First-principles data

r²SCAN predicts that langbeinite sulfate of potash magnesia has a magnetic moment per atom of 0.00 μ_B/atom. r²SCAN predicts that TbPdSb₂ (P4/nmm, No. 129) (remark: 4f moments left out) has a magnetic moment per atom of 0.00 μ_B/atom. r2SCAN+rVV10 gives LaAuSi (P6̄m2, No. 187) a magnetic moment per atom of 0.05 μ_B/atom. r²SCAN gives V₃GeN (Cmcm, No. 63) a magnetic moment per atom of 0.00 μ_B/atom.